DFT results

formula; system; method; remark; result
amorphous ternary oxide containing gallium and zinc in a mole ratio of 2 to 1; "O atom (bonded to 2 Ga and 1 Zn; to 2 Ga and 2 Zn without the defect; 3.59 Å from the defect) at an O vacancy with one H 2.5 Å away (charge -1; as H on metal; the missing O was bonded to 2 Ga and 2 Zn; the metals nearest to the vacant site are Zn at 1.6 Å, Ga at 2.1 Å, Ga at 2.2 Å, Zn at 2.4 Å and Ga at 3.6 Å)"; r²SCAN; "not checked against measurements; a learned potential made the glass; metals trap two of the electrons; without the cell's charged background, about 0.2 eV higher per unit of positive charge; with the core hole its sign may differ"; "initial-state chemical shift of the O 1s binding energy from its mean in the defect-free film -0.83 eV; ΔEB(O 1s, initial state) with respect to the same site in the defect-free cell -0.56 eV"
near-interface V_C for SiO2 on polar-face 4H-SiC (model 3); distance 0.7 Å into the 4H-SiC layer from interface 2, 4H-SiC C-face (000-1) / SiO2, site with 4 bonds to Si; HSE; "one site in one model; a metastable level; this method missed its lab check"; "vertical -1-to--2 level measured from the valence band maximum of 4H-SiC 3.64 eV; E_rel (q: -1 → -2, after the vertical transition) 0.61 eV; vertical -2-to--1 level measured from the valence band maximum of 4H-SiC 2.42 eV; E_rel (q: -2 → -1, after the vertical transition) 0.60 eV; offset ΔQ of the potential energy minima in the configuration coordinate diagram, -1/-2 2.3 amu^½ Å"